Computed values

## gamma-N3Nb4 [I4/mmm, tetragonal], (100) surface plane
r²SCAN results
r²SCAN adsorption energy of F: -1.76 eV

## C3Pt2Ti4 [P-3m1, trigonal], (11-20) surface plane, slab: large
r²SCAN results
r²SCAN adsorption energy of F: -2.81 eV

## BeGe3TeTi2 [P4/nmm, tetragonal], (001) surface plane, slab: large
r²SCAN results
r²SCAN adsorption energy of F: -0.04 eV

## Cu3Sb2Te3 [Pmmn], (310) surface, slab: large
r²SCAN results
r²SCAN adsorption energy of F: -0.51 eV